Calculated properties

Within rev-vdW-DF2, the band of the antisymmetric Mo-O stretch of O bonded to Ga and Mo (mixed with the Ga-O stretch of O bonded to Ga and Mo; one mode per cell) at the reacting site after the step O-H* + O-MoO2Cl* → (O)2MoO2* + HCl (earlier: MoO2Cl2 binds at O-H and loses Cl as HCl) on amorphous InGaZnO4 with 6.9 OH per nm² (1.2 nm² cell) (remark: one small patch, and a learned potential made the glass; the product may have lower forms) is found to have a mean length of the stretching bonds of 1.859 Å.
Within rev-vdW-DF2, the band of the O-H stretch of OH bonded to Si (2 modes per cell) at the reacting site before the step O-H* + Si(nPr)(OMe)3 → O-Si(OMe)3* + C3H8 on amorphous SiO2 with 4.1 OH per nm² (1.5 nm² cell) (remark: one small patch, and a learned potential made the glass) is found to have a mean length of the stretching bonds of 0.970 Å.
Within DFT-PBEsol, the band of the Ge-H stretch of GeH2 bonded to Ge (the lower in wavenumber of 2 such; one mode per cell) at the reacting site after the step Ge2H6(g) → Ge2H5* + H* (at the two atoms of one dimer (bare Si and bare Ge)) on Si(001)-2×1 surface without adsorbates (computational cell 2.4 nm² in area) (remark: the product may have lower forms) is found to have a mean length of the stretching bonds of 1.549 Å.
The band of the symmetric C-H stretch of CH3 bonded to N (one mode per cell) at the reacting site after the step SiMe3(NMe2) → SiMe3* + NMe2* on bare β-Si3N4(0001) (1.5 nm² cell) was studied in DFT-PBEsol (remark: the product may have lower forms), where its mean length of the stretching bonds equals 1.109 Å.